Q: What does rev-vdW-DF2 give for IrO(CH2CHCH2) adsorbed on Ir(100)?
A: The shortest Ir_ads–Ir_surf distance is 2.58 angstrom, the shortest C-Ir distance (adsorbate C, surface Ir) is 2.12 angstrom, the shortest O-Ir distance (adsorbate O, surface Ir) is 1.93 angstrom, the iridium–carbon bond length in the adsorbate is 2.04 angstrom, the C–C bond length in the adsorbate is 1.49 angstrom and the iridium–oxygen bond length in the adsorbate is 1.88 angstrom.